r2SCAN+rVV10 run on GaAlTe2 (I4/mcm) finished: total magnetic moment per atom = 0.00 μB/atom
r2SCAN run on K2SeO3 (P-3m1) finished: total magnetic moment per atom = 0.00 μB/atom
r2SCAN run on Pt10As3Te17 (P-1) finished: total magnetic moment per atom = 0.00 μB/atom
r2SCAN run on MoFe9Sb3 (Ama2) (remark: the magnetic order is undecided) finished: total magnetic moment per atom = 1.78 μB/atom
r2SCAN run on CoRu7 (P-6m2) finished: total magnetic moment per atom = 0.00 μB/atom
r2SCAN run on KSr2PbCuO4 (P-1) finished: total magnetic moment per atom = 0.00 μB/atom
r2SCAN run on YAgSe2 (Pnma) finished: total magnetic moment per atom = 0.00 μB/atom
r2SCAN run on La3CuSnS7 (P63) finished: total magnetic moment per atom = 0.00 μB/atom
r2SCAN run on FeNi3 (Pmmn) finished: total magnetic moment per atom = 1.28 μB/atom [measured: FeNi3 (Cu3Au type, Pm-3m): saturation moment per atom 1.2 μB (0 K, ordered state)]
r2SCAN+rVV10 run on Ba3Mg4Ir4 (I4/mmm) finished: total magnetic moment per atom = 0.00 μB/atom
r2SCAN+rVV10 run on Ca3GeO4(O2) (Pnma) finished: total magnetic moment per atom = 0.00 μB/atom
r2SCAN+rVV10 run on Sm4(HO2)(SeO4)4(OH)3·4H2O (P1) (remark: 4f moments left out) finished: total magnetic moment per atom = 0.00 μB/atom